Simulation summary

formula  symmetry  case  theory  remark  E_form [eV per atom]
rhombohedral Mg2Zn3S4Se  R3m, No. 160  -  DFT (r2SCAN)  doubtful: it includes the strain energy of another functional's geometry  -1.21
tetragonal GeScGaS4  I-4m2, No. 119  -  PET-MAD-S 1.6 (machine-learned potential)  -  -0.97
orthorhombic ZrPtSi4  Amm2, No. 38  -  DFT (r2SCAN)  doubtful: it includes the strain energy of another functional's geometry  -0.19
hexagonal TiSSe  P-6m2, No. 187  P-6m2 order with 50% unlike pairs  DFT (PBEsol)  doubtful: it includes the strain energy of another functional's geometry  -1.11